First-principles data

Within r2SCAN, Th2Pd2In (P4/mbm) (remark: metallic, and in good metals electrons carry most of the heat) is found to have a bulk over shear modulus of 3.16, a longitudinal sound speed of 3.74 km/s, a transverse sound speed of 1.76 km/s, a mean sound speed of 1.98 km/s, a Debye temperature of 205 K and a minimum lattice thermal conductivity of 0.49 W/(m K).
Sc3Rh4Si4 (#71) was studied in r2SCAN, where its mean interband ε2 from 800 to 2500 nm equals 29.
Within r2SCAN, Ba8AgAu2P (#10) is found to have a nearest neighbours (Ba–P) of 3.18 Å, a nearest neighbours (Ba–Au) of 3.27 Å and a nearest neighbours (Ba–Ag) of 3.37 Å.
Within r2SCAN+rVV10, C6H24B2CrN2 (#15) is found to have an elastic constant (C44) of 5.0 GPa, an elastic constant (C55) of 5.7 GPa, an elastic constant (C66) of 5.1 GPa, an elastic constant (C15) of -0.5 GPa, an elastic constant (C25) of -0.2 GPa and an elastic constant (C35) of 1.5 GPa.
C20H10ClN5OS (#2) was studied in r2SCAN+rVV10, where its volume equals 11 Å³ per atom.
Within r2SCAN, LuU4O4S5 (I4/mmm) is found to have an interband ε2 (0.5 eV) of 4.9, an interband ε2 (0.75 eV) of 5.4, an interband ε2 (1 eV) of 3.4, an interband ε2 (1.25 eV) of 2.4, an interband ε2 (1.5 eV) of 2.1 and an interband ε2 (2 eV) of 0.73.
Within r2SCAN, Ni2PdPt (#47) is found to have a quadrupole coupling size (Pd) of 26.6 MHz and a highest NQR line (Pd) of 7.48 MHz.
Within r2SCAN, Ba6Zn5Ga (Cmmm) is found to have a wavelength (dip in reflectance) of 700 nm and a reflectance (dip in reflectance) of 56 %.
Within r2SCAN, Ba2Pt4AuSn3 (#115) is found to have an absorption of a small sphere in water (400 to 700 nm) of 25 μm²/μm³ and an absorption of a small sphere in water (700 to 1350 nm) of 6.8 μm²/μm³.
Within r2SCAN, Fe4Co3 (Cm) is found to have a net magnetic moment of 2.4 μB per atom.
The 119Sn Mössbauer spectrum of Y2Pd3CuSn4 (P-4m2) was studied in r2SCAN, where its mean isomer shift against CaSnO3 or SnO2 equals 1.65 mm/s.
CdGeI4 (#12) was studied in r2SCAN+rVV10, where its band centre from the valence band top (filled shells, I 5p) equals -1.99 eV.
Within r2SCAN, CaCu5In7 (Imm2) is found to have a width of hyperbolic range of 0.00 eV and a mean interband ε2 from 800 to 2500 nm of 59.
Within r2SCAN, Cu3Ag2Al2 (#12) is found to have a states at the Fermi level per eV per atom of its element (Cu 3d) of 0.084, a states at the Fermi level per eV per atom of its element (Ag 4d) of 0.048 and a states at the Fermi level per eV per atom of its element (Al 3p) of 0.39.
Within r2SCAN+rVV10, C12H14N2OS (P-1) is found to have a mean Bader basin volume (C) of 9.4 Å³, a mean Bader basin volume (H) of 6.3 Å³, a mean Bader basin volume (O) of 17.2 Å³, a mean Bader basin volume (N) of 14.5 Å³ and a mean Bader basin volume (S) of 25.0 Å³.
Within r2SCAN, CuSc6S5 (#12) is found to have a resistivity times mean free path along worst axis of 34.3 ×10⁻¹⁶ Ω m².
thiourea phase I (CH4N2S) was studied in r2SCAN+rVV10 shifted to the HSE06 gap, where its refractive index at 589 nm (along a) equals 1.89, its refractive index at 589 nm (along b) equals 1.92 and its refractive index at 589 nm (along c) equals 1.69.
Within r2SCAN, Bi2AmO4At (#123) is found to have a volume of 20 Å³ per atom.
Within r2SCAN, BaLaZrN3 (#11) is found to have a mean Bader basin volume (Ba) of 24.7 Å³, a mean Bader basin volume (La) of 20.0 Å³, a mean Bader basin volume (Zr) of 12.0 Å³ and a mean Bader basin volume (N) of 16.4 Å³.
Within r2SCAN, SrPt2Sn2 (#11) is found to have a field gradient Vzz (Sr) of 2.73 ×10²¹ V/m², a field gradient's asymmetry (Sr) of 0.80, a quadrupole coupling size (Sr) of 20.1 MHz and a highest NQR line (Sr) of 3.17 MHz.
K3Sr2IrO6 (C2/m) was studied in HSE06, where its calculated least direct gap equals 1.73 eV.
Within r2SCAN+rVV10, Li3ScI6 (#5) is found to have a mean Bader basin volume (Li) of 4.1 Å³, a mean Bader basin volume (Sc) of 11.4 Å³ and a mean Bader basin volume (I) of 48.2 Å³.
Within r2SCAN, LaMgPd2 (Pmmn) is found to have a permittivity at 633 nm (ε1) of -6.6 and a permittivity at 633 nm (ε2) of 12.
C2H3N (methyl cyanide) (#36) was studied in r2SCAN+rVV10, where its electron density of states mass equals 1.3 m_e, its effective density of conduction states at 300 K equals 3.8e+19 per cm³, its distance to the next conduction band equals 0.61 eV, its hole mass equals 2.3 m_e, its hole density of states mass equals 3.5 m_e and its effective density of valence states at 300 K equals 1.6e+20 per cm³.
C7H8N2OS2 (#2) was studied in r2SCAN+rVV10 shifted to the HSE06 gap, where its refractive index at 589 nm (at 29° from a) equals 1.61, its refractive index at 589 nm (at 45° from b) equals 2.01 and its refractive index at 589 nm (at 36° from c) equals 2.95.
Ca2PdNbO6 (P21/m) was studied in r2SCAN, where its elastic constant (C44) equals 81.9 GPa, its elastic constant (C55) equals 68.5 GPa, its elastic constant (C66) equals 65.0 GPa, its elastic constant (C15) equals 25.5 GPa, its elastic constant (C25) equals 2.1 GPa and its elastic constant (C35) equals 14.7 GPa.
LaRhHg (#63) was studied in r2SCAN, where its mean Bader basin volume (La) equals 21.5 Å³, its mean Bader basin volume (Rh) equals 22.1 Å³ and its mean Bader basin volume (Hg) equals 27.1 Å³.
ordered CaPt2Ga1.5Al0.5 (#115) was studied in r2SCAN, where its bulk modulus equals 120 GPa.
Within r2SCAN, Pt2Au (#139) is found to have a permittivity at 633 nm (ε1) of -17 and a permittivity at 633 nm (ε2) of 20.
Within r2SCAN+U+rVV10, MnOCl3 (#136) is found to have a magnetisation of 0.24 T and a spin polarisation at Fermi level of 100 %.
K3HPo (Pm-3m) was studied in r2SCAN+rVV10, where its volume equals 31 Å³ per atom.
Within r2SCAN+U+rVV10, V3OF11 (#7) is found to have a largest spin moment within a sphere of 0.75 μB, a mean spin splitting in the top 1 eV of filled states of 0.014 eV and a mean spin splitting in the bottom 1 eV of empty states of 0.006 eV.